First-principles data

compound, case, method, remark, log10 of the pre-exponential factor for the reaction from the adsorbed state in s⁻¹ at 400 °C, log10 of the forward rate constant from the adsorbed state (s⁻¹) at 400 °C
bare amorphous Al2O3, "reaction [C4H12NSi]* + MoCl5 → Cl* + [C4H12NSi]MoCl4* at a full inhibitor layer of (dimethylamino)trimethylsilane (bound by SiMe3(NMe2) → SiC4H12N* + CH3*; 0.9 per nm²), 1.11 nm² cell, gas at 10 Pa", transition-state theory on r²SCAN+rVV10, "not checked against measurements; from a constrained structure, not a true saddle; one patch of a glass that a learned potential made; the true top may be higher; with estimated vibrations", 13.2, 0.0